* amorphous In-Ga-Zn oxide (In:Ga:Zn = 1:1:2), O vacancy (charge +1; the missing O was bonded to 1 In and 2 Zn; nearest metals Zn at 2.0 Å, Zn at 2.3 Å, In at 2.3 Å, Ga at 3.3 Å and Ga at 3.5 Å): HSE06 hybrid DFT (remark: not checked against measurements; a learned potential made the glass; it may ionize in a larger cell) energy with respect to the mean of the two adjacent charge states (positive means this state is never stable) 0.91 eV
* gas-phase silylation Cu(P(CH3)3)Cp + SiH4 → Cu(P(CH3)3)(SiH3) + CpH: ωB97X-D3(BJ) activation entropy at 298 K and 1 bar relative to the separated reactants on the singlet surface -140.0 J/(mol K), ΔE$_{ZPE}$ (singlet TS minus separated reactants) -3.7 kJ/mol
* amorphous In-Ga oxide (In:Ga = 1:2), Ga atom (neighbours O at 1.78, 1.95 and 1.97 Å; nearest metal Ga at 2.92 Å; 4.09 Å from the defect) with the most spin in its sphere at an O vacancy (charge +1; the missing O was bonded to 1 In and 2 Ga; nearest metals Ga at 1.7 Å, In at 1.9 Å, Ga at 2.3 Å, In at 2.7 Å and Ga at 3.5 Å): HSE06 on r²SCAN geometries (remark: not checked against measurements; a learned potential made the glass; this method's Ga and In couplings were 30 to 70% too small in two measured radicals; the isotropic part lacks core polarization; this form is never the stable one in HSE06) isotropic hyperfine coupling a$_{iso}$ of gallium-69 2727 MHz, principal ⁶⁹Ga hyperfine coupling constant of smallest magnitude 2658 MHz, ⁶⁹Ga hyperfine principal value (intermediate in magnitude) 2662 MHz, ⁶⁹Ga hyperfine principal value (largest in magnitude) 2862 MHz
* a-InGaZnO$_{4}$ model prepared by cooling at 3 K/ps, In atom (bonded to 5 O and 1 H; to 6 O without the defect; 1.97 Å from the defect) at an O vacancy holding one H (charge +1; as H on metal; the missing O was bonded to 2 In and 1 Zn; nearest metals Zn at 2.1 Å, In at 2.1 Å, In at 2.1 Å, Ga at 3.0 Å and Zn at 3.5 Å): HSE06 on r²SCAN geometries (remark: such values missed their lab check, which had only other elements; a learned potential made the glass; the sign means little, as η is near 1) ¹¹⁵In nuclear quadrupole coupling constant (C_Q) -211 MHz